DFT results

hexagonal CuSnBi (P6₃mc) | PET-MAD-S 1.6 (machine-learned potential) | wavenumber of the lowest-lying optical phonon at the Brillouin zone centre (negative if imaginary): 30.63 cm⁻¹
orthorhombic PtCu₃ (Cmmm) | EAM (force field) (remark: doubtful: it relaxed to a cell whose proportions differ from the given one's by over 8%) | wavenumber of the lowest-lying optical phonon at the Brillouin zone centre (negative if imaginary): 84.67 cm⁻¹
hexagonal LaPdTe (P6̄m2) | rev-vdW-DF2 | wavenumber of the lowest-lying optical phonon at the Brillouin zone centre (negative if imaginary): 25.31 cm⁻¹
rhombohedral ordered In₀.₄Sc₀.₆N (R3m), in the Ga₂Sc₃N₅ lattice | DFT-PBEsol | wavenumber of the lowest-lying optical phonon at the Brillouin zone centre (negative if imaginary): 38.10 cm⁻¹ | direction-averaged optical dielectric constant: 6.783 | static refractive index n(0) averaged over directions: 2.604 | signed birefringence (n_ε − n_ω): 0.048